Within HISS, the point defect As<sub>Hf</sub> in baddeleyite-type hafnium oxide (spin magnetic moments of 1 and 0 μB in charge states -2 and -3, respectively) (remark: one charge is never the lowest (negative U); the same atoms are lower as another defect; this method missed its lab check) is found to have an E(2−/3−) - E<sub>VBM</sub> of 5.87 eV and an E<sub>CBM</sub> - E(2−/3−) of 0.71 eV. Within DFT-HSE06, Br on O's site in α-Al2O3 in R-3c (net spin 0 μB at charge +5 and 1 μB at charge +4) (remark: it has rearranged away from the named sites; one charge is never the lowest (negative U); an unsure charge correction) is found to have an E(5+/4+) - E<sub>VBM</sub> of 1.19 eV and an E<sub>CBM</sub> - E(5+/4+) of 6.92 eV.